First-principles data

Sc3Co2Ga in P4/mmm, no. 123, neutral scandium-on-gallium antisite (ScGa), 24 atoms per supercell by HSEsol (remark: doubtful) => M_tot per cell 5.333 Bohr magnetons
KLiMgO2 in C2/m, no. 12, neutral magnesium vacancy defect (VMg), 30 atoms per supercell by PBEsol+SOC => M_tot per cell 1.999 Bohr magnetons, maximum site-projected spin moment 0.444 Bohr magnetons, maximum absolute local orbital moment 0.006 Bohr magnetons
spinel Mg2VO4, magnesium-site platinum (Pt_Mg), 1/8 substitution by M06-SX => M_tot per cell 4 Bohr magnetons, maximum site-projected spin moment 1.010 Bohr magnetons
KRhO2 in R-3m, no. 166, oxygen-site nitrogen (NO), 25% N substitution by LAK => M_tot per cell 1 Bohr magnetons, maximum site-projected spin moment 0.451 Bohr magnetons
Cr2Pd9Sb in P4/mmm, no. 123, neutral antimony-on-palladium antisite (SbPd) (site 1 of 4), 24 atoms per supercell by AM05 (remark: doubtful) => M_tot per cell 13.12 Bohr magnetons
wolframite-type MgMoO4 in P2/c, no. 13, magnesium-site phosphorus (PMg), 1/4 substitution by DFT-PBEsol (remark: doubtful: the cell isn't fully relaxed) => M_tot per cell 0.873 Bohr magnetons, maximum site-projected spin moment 0.714 Bohr magnetons
ScZn2BiO6 in R3, no. 146, zinc-site gold (AuZn) (site 2 of 2), 1/8 substitution by DFT-r2SCAN => M_tot per cell 1 Bohr magnetons, maximum site-projected spin moment 0.472 Bohr magnetons
Ga2B3N5 in Cm, neutral N vacancy (site 2 of 5), 30-atom cell by optB86b-vdW => M_tot per cell 0.999 Bohr magnetons, maximum site-projected spin moment 0.150 Bohr magnetons
CaCu2O4 in Pmna, no. 53, copper-site cadmium (CdCu), 1/8 substitution by DFT-r2SCAN => M_tot per cell 1 Bohr magnetons, maximum site-projected spin moment 0.238 Bohr magnetons
double perovskite MgLa2GeO6, germanium-site chromium (CrGe), 1/4 substitution by GAM => M_tot per cell 2 Bohr magnetons, maximum site-projected spin moment 2.171 Bohr magnetons
chalcopyrite CuInTe2, indium-site zirconium (ZrIn), 1/10 substitution by HLE16 => M_tot per cell 1.001 Bohr magnetons, maximum site-projected spin moment 0.922 Bohr magnetons
ilmenite ZnSnO3, tin-site scandium (ScSn), 12.5% Sc substitution by DFT-PBEsol => M_tot per cell 1 Bohr magnetons, maximum site-projected spin moment 0.090 Bohr magnetons
ZnTe in F-43m, no. 216, tellurium-site tin (SnTe), 1/16 substitution by PBEsol+U (remark: doubtful) => M_tot per cell 0.001 Bohr magnetons, maximum site-projected spin moment 0.000 Bohr magnetons
ScAlO3 perovskite in Pnma, Ta substituting for Al, 1 in 8 by v2-sregTM => M_tot per cell 1.997 Bohr magnetons
MnCl2Br2 in P-1, no. 2, neutral manganese vacancy defect (VMn), 30 atoms per supercell by r²SCAN+rVV10 => M_tot per cell 15 Bohr magnetons, maximum site-projected spin moment 3.180 Bohr magnetons
CsGaSe2 in C2, no. 5, neutral cesium vacancy defect (VCs), 32 atoms per supercell by DFT-r2SCAN => M_tot per cell 1 Bohr magnetons, maximum site-projected spin moment 0.093 Bohr magnetons
Ca2MnI6, Te substituting for I in a sheet, 1 in 24 by HLE16 => M_tot per cell 21 Bohr magnetons, maximum site-projected spin moment 4.618 Bohr magnetons
kagome-staircase Ni3V2O8, nickel-site platinum (Pt_Ni) (site 2 of 2), 1/6 substitution by SOGGA11 => M_tot per cell 9.999 Bohr magnetons, maximum site-projected spin moment 1.524 Bohr magnetons
Ba3Sc2Bi4 in C2/m, neutral Sc-on-Bi antisite (3-fold site), 27-atom cell by N12 (remark: doubtful: the moment doesn't fit the electron count, so bands are partly filled on this k-mesh) => M_tot per cell 2.193 Bohr magnetons, maximum site-projected spin moment 0.445 Bohr magnetons
Sc2Se3 in R-3, no. 148, scandium-site hafnium (HfSc) (site 3 of 3), 1/16 substitution by DFT-HSE06 (remark: doubtful) => M_tot per cell 1 Bohr magnetons
Zn3Ta2O8 in C2/c, no. 15, tantalum-site palladium (PdTa), 1/4 substitution by DFT-PBEsol => M_tot per cell 1 Bohr magnetons, maximum site-projected spin moment 0.271 Bohr magnetons
InGeI3 in Cmcm, Pb substituting for In, 1 in 6 by AM05 (remark: doubtful) => M_tot per cell 0.002 Bohr magnetons, maximum site-projected spin moment 0.000 Bohr magnetons
Cr2CoGaO6 in R3, no. 146, cobalt-site germanium (GeCo), 1/4 substitution by N12 => M_tot per cell 25 Bohr magnetons, maximum site-projected spin moment 2.720 Bohr magnetons
Ru3Co6Cu5 in P3m1, Au substituting for Ru (site 2 of 3), 16.7% Au by DFT-PBEsol (remark: doubtful: the result may have an error that comes from the set-up or the analysis) => M_tot per cell 14.88 Bohr magnetons